DFT results

transition-state theory on r²SCAN+rVV10 (no better than guessing on published processes) run on bare Pt(111) surface relative to amorphous SiO2 with 4.1 OH nm⁻², initial uptake of Mo(C6H6)2 with no inhibitor, precursor gas at 10 Pa (remark: this method missed its lab check on sticking probabilities; first steps on ideal surfaces, not a film's selectivity; one patch of a glass that a learned potential made; the limits are for a further step that takes 1 s or no time; the slab has a lower form; this approach missed its lab check on selectivity; uptake on Pt(111) may be too high; uptake on SiO2 may be too low) finished: lower bound on log10 of the ratio of uptake rates, Pt(111) to SiO2, at 150 °C = 4.4, lower bound on log10 of the ratio of uptake rates, Pt(111) to SiO2, at 250 °C = 4.4, lower bound on log10 of the ratio of uptake rates, Pt(111) to SiO2, at 350 °C = 4.4, upper limit of log10 of the uptake rate on Pt(111) over that on SiO2 at 150 °C = 7.3, upper limit of log10 of the uptake rate on Pt(111) over that on SiO2 at 250 °C = 9.4, upper limit of log10 of the uptake rate on Pt(111) over that on SiO2 at 350 °C = 10.7